Simulation summary

Crystal  Symmetry  Case  Method  Remark  ΔEf [eV]
AlGa3In2As6  #8  neutral indium vacancy (site 2 of 2), supercell size: 36 atoms, reference: pure elements  GGA-PBEsol  doubtful  2.64
Hf5NbC6  P-3m1  neutral Hf vacancy (site 3 of 3), 48-atom cell, from the pure elements  DFT-LDA  -  8.72
Zn4CdMgO6  #8  neutral cadmium-on-zinc antisite (site 2 of 4), supercell size: 36 atoms, reference: pure elements  PW91  doubtful: it includes the strain energy of another functional's geometry  1.03
chromatite (CrCaO4)  -  neutral chromium-on-calcium antisite, supercell size: 36 atoms, reference: pure elements  GGA-PBE  -  4.75
AlAuLaMg  #216  neutral lanthanum-on-aluminum antisite, supercell size: 32 atoms, reference: pure elements  LAK  doubtful: it includes the strain energy of another functional's geometry  1.24
WSeTe  #8  neutral tungsten vacancy (next to 2 Se and 4 Te), supercell size: 24 atoms, reference: pure elements  rev-vdW-DF2  doubtful: it includes the strain energy of another functional's geometry  2.14
AlInP2  #160  neutral aluminum vacancy (site 3 of 4), supercell size: 48 atoms, reference: pure elements  MACE-MPA-0 (machine-learned potential)  -  3.86
MoWS2Se2  #187  neutral selenium vacancy, biaxially strained by -1.5% in the (0001) plane (ordered-cell indices), supercell of 24 atoms, chemical potentials of the pure elements  PBE+D3(BJ)  -  2.60